Simulation summary

r2SCAN+rVV10 run on P substituting for Al at the coincidence interface of Al-terminated θ-CuAl2(001) with two sheets of graphene, most stable site, one solute atom per 1.08 nm², matched at 3:20 surface cells, rotated by 15°, graphene strained by 3.5% and -0.4% (remark: an idealized interface, with no sites tried inside the graphene) finished: shortest P-Cu distance from the solute = 2.36 angstrom, shortest P-Al distance from the solute = 2.43 angstrom, P solute charge from Bader analysis = -1.63 e, V_Vor(P solute) = 19.2 Å3
HSE06-D3(BJ)//r2SCAN+rVV10 with a ωB97M-V cluster correction run on otherwise H-terminated Si(110), reaction SiH2CH3* + H* → SiH2* + CH4(g) (elimination from an adsorbed fragment; the group's CH3 leaves with the other site's H) at two bonded surface atoms (Si-SiH2CH3 and Si-H), simulation cell of area 1.25 nm² (remark: not checked against measurements; the path's product lies well above the lowest) finished: backward activation energy from the adsorbed product complex = 0.54 eV
RPBE//r2SCAN+rVV10 run on hydroxylated (-111) surface of monoclinic HfO2, bearing 2.3 terminal and 2.3 bridging OH groups per square nanometre, reaction O-H* + RuCp2 → O-Ru(C5H5)* + CpH (first ligand exchange), surface supercell of 1.31 nm² (remark: not checked against measurements; the reference surface relaxed to a lower form) finished: precursor-state adsorption energy before reaction (negative = bound) = 0.28 eV, energy of the separated products relative to the separated reactants = 2.35 eV, best-site reaction energy including product desorption, from separated reactants to separated products (best of the sites found) = 1.70 eV, energy of the adsorbed products relative to the separated reactants, before desorption = 2.36 eV, product desorption energy = -0.01 eV
HSE06 on r2SCAN+rVV10 geometries run on a free-standing (010) film of 6 cation layers cut from polar orthorhombic (Pca21) ZrO2, polar axis c, bare (remark: this method missed its lab check; the k-mesh can miss a band edge) finished: mean bulk-based ionization potential (IP) of the top and bottom surfaces = 8.41 eV
PBE0-D3(BJ)//ωB97X-D3(BJ) run on gas-phase dissociative ionization e⁻ + Ru(allyl)(CO)2 → Ru(allyl)(CO)⁺ + CO + 2 e⁻ (remark: not checked against measurements) finished: 0 K thermochemical threshold energy = 9.19 eV
HSE06 run on oxygen vacancy (V_O) close to the interface between amorphous HfO2 and amorphous In3GaZn2O8, d = 6.4 Å from interface 1 into a-In3GaZn2O8, first shell 1 Ga / 2 In / 1 Zn (remark: one site in one model; one charge is only metastable; the glass itself may hold the carrier; a lower structure may be missing; this method missed its lab check) finished: +2/0 CTL referenced to the VBM of amorphous In3GaZn2O8 = 2.84 eV, trap depth below the conduction band of amorphous In3GaZn2O8, +2/0 transition = -0.57 eV, +2/0 CTL referenced to the VBM of amorphous HfO2 = 3.00 eV, trap depth below the conduction band of amorphous HfO2, +2/0 transition = 2.56 eV
harmonic transition-state theory on r2SCAN+rVV10//rev-vdW-DF2 run on the reaction Ir(C2H4)2(Cp)* → Ir(C2H4)2* + (Cp)* on Ir(211) (remark: the same calculation in rev-vdW-DF2 missed its lab check on barriers; it probably has a faster way to split; DFT didn't follow the whole path) finished: base-10 logarithm of the forward reaction rate constant in s⁻¹ at 200 °C = 8.0, base-10 logarithm of the forward reaction rate constant in s⁻¹ at 300 °C = 8.9, base-10 logarithm of the forward reaction rate constant in s⁻¹ at 400 °C = 9.6, log10 of the reverse rate constant in s⁻¹ at 300 °C, per site at unit coverages = -11.8, reactive sticking coefficient at 300 °C (log10) = 0.0
RPBE//rev-vdW-DF2 run on AlH(CH3)2/Al3Ta(110) (Al-terminated) (remark: the same calculation in rev-vdW-DF2 missed its lab check) finished: energy of adsorption (negative = exothermic) = -1.01 eV, formation energy referenced to solid Al and gas-phase CH4 and H2 = 0.80 eV
r2SCAN run on Al at the coincidence interface of Cu(111) with Si-terminated 3C-SiC(111), most stable site, one solute atom per 0.72 nm², matched at 13:9 surface cells, rotated by 13.9°, SiC strained by -1.4% and -1.4% (remark: an idealized interface, with no sites tried inside the SiC) finished: shortest Al-Cu distance from the solute = 2.54 angstrom, Al solute charge from Bader analysis = 1.72 e, V_Vor(Al solute) = 11.7 Å3
PBEsol run on Σ7 (321)[-111] symmetric tilt grain boundary in CsCl-type NiAl (remark: not checked against measurements) finished: grain boundary formation energy = 1.028 J m-2
DD-r2SCAN run on 4H-SiC [P63mc], Cl on C's site next to a vacancy of C, on the hexagonal site of C and the hexagonal site of C, net spin 0 μB at charge +1 and 1 μB at charge 0 (remark: the carrier changes its orbital on the way; such barriers missed their lab check, and real ones can be far lower) finished: Marcus barrier for electron capture in charge state +1 = 0.01 eV, nonradiative hole capture barrier in the Marcus approximation, charge state 0 before capture = 1.43 eV
RPBE on r2SCAN geometries run on CoSi2 [Fm-3m, #225], Ti_Co (remark: not checked against measurements) finished: solution energy of Ti relative to bulk Ti and bulk Co = 2.08 eV
ωB97M-V//ωB97X-D3(BJ) run on gas-phase dissociation SnH(vinyl) → Sn(vinyl) + H (remark: not checked against measurements) finished: bond strength (BDE, 0 K) = 2.62 eV
LAK on r2SCAN geometries run on amorphous In-Ga-Zn oxide (In:Ga:Zn = 1:1:4), O atom (bonded to 4 Zn; 3.47 Å from the defect) at an O vacancy (charge 0; the missing O was bonded to 4 Zn; nearest metals Zn at 1.5 Å, Zn at 1.8 Å, Zn at 1.9 Å, Zn at 3.2 Å and Zn at 3.3 Å) (remark: such values missed their lab check; a learned potential made the glass; the sign means little, as η is near 1) finished: ¹⁷O quadrupolar coupling constant C_Q = -1.13 MHz
r2SCAN-D4/SMD//B3LYP-D4 run on H3PO4 attack on a Ge(OH)3-OSi(OH)3 cluster representing oxidized SiGe with Ge–O bond rupture in aqueous medium, 3 additional explicit water molecules, 1 M etchant, associative mechanism (remark: this method missed its lab check) finished: overall free-energy barrier ΔG‡ (25 °C, largest climb from the reactants or any earlier minimum) = 40.0 kJ/mol, lg(k/s⁻¹) per bond from Eyring theory at 25 °C and c(etchant) = 1 mol/L = 5.8
ωB97X-D3(BJ) run on gaseous MnMe(CO), name: carbonyl(methyl)manganese (remark: a structure keeps a stray imaginary mode) finished: zero-point energy EZP = 1.102 eV, highest harmonic frequency = 3099 1/cm
PBEsol run on wurtzite AlN with 16.7% Lu on the cation sublattice, (0001) film, -1% epitaxial strain, one Al40Lu8N48 SQS supercell (remark: the same calculation in r2SCAN+rVV10 missed its lab check) finished: kt² = 8.9 %
PBE0-D3(BJ) run on gaseous Cr(C2H4)(CO)5 finished: dipole moment = 2.66 D, HOMO level = -6.81 eV, calculated energy difference between the LUMO and the HOMO = 5.54 eV, E_ZPE = 258.1 kJ/mol, S°_298 = 485 J/(mol K), strongest IR band position (harmonic) = 2077 1/cm
HSE06 on r2SCAN geometries run on amorphous GaZnO_x (Ga/Zn = 1/5), Zn atom (neighbours O at 1.88, 1.94 and 2.21 Å; nearest metal Zn at 2.80 Å; 1.83 Å from the defect) at an O vacancy (charge +1; the missing O was bonded to 1 Ga and 2 Zn; nearest metals Ga at 1.8 Å, Zn at 1.8 Å, Zn at 1.8 Å, Zn at 3.1 Å and Zn at 3.4 Å) (remark: a learned potential made the glass; this form is never the stable one in HSE06) finished: atomic s spin population ρs in the PAW sphere = 0.023 electrons, p spin population ρp inside the atom's PAW sphere = 0.029 electrons, local d spin magnetization in the PAW sphere = 0.016 electrons
r2SCAN run on Ni adatom on Al-terminated D513 Ni2Al3(10-10), most stable bulk-truncated termination (remark: not checked against measurements; a lower form of the defect may exist; uses lower magnetic states in which it wasn't relaxed) finished: Vineyard frequency prefactor, [010] crossing hop = 9.3 THz, unstable-mode frequency at the saddle point, across [010] (magnitude) = 2.0 THz
ωB97M-V without VV10//ωB97X-D3(BJ) run on gaseous NbMe2, name: dimethylniobium (remark: not checked against measurements) finished: isotropic static electronic polarizability = 13.6 Å3
transition-state theory on r2SCAN+rVV10 (no better than guessing on published processes) run on bare NiAl(110) versus amorphous SiO2 with 4.1 OH per nm², initial uptake of HfCl4 with no inhibitor, precursor at 10 Pa (remark: this method missed its lab check on sticking probabilities; first steps on ideal surfaces, not a film's selectivity; one patch of a glass that a learned potential made; the limits are for a further step that takes 1 s or no time; the slab has a lower form; this approach missed its lab check on selectivity; uptake on NiAl(110) may be too high) finished: lower bound of log10 of the NiAl(110)-to-SiO2 uptake-rate ratio at 250 °C = -5.1, lower bound of log10 of the NiAl(110)-to-SiO2 uptake-rate ratio at 350 °C = -6.8, upper-bound log10 uptake-rate ratio NiAl(110)/SiO2 at 250 °C = 0.0, upper-bound log10 uptake-rate ratio NiAl(110)/SiO2 at 350 °C = 0.0
CCSD(T)//PBE0-D3(BJ) run on gas-phase reaction ZrCl3(NH2) → ZrCl3 + NH2 (remark: not checked against measurements) finished: bond dissociation energy at 298 K (as an enthalpy) = 412.9 kJ/mol
CCSD(T)//PBE0-D3(BJ) run on gas-phase reaction GaMe2(iPr) → GaMe2 + iPr (remark: not checked against measurements) finished: bond dissociation energy at 298 K (as an enthalpy) = 285.7 kJ/mol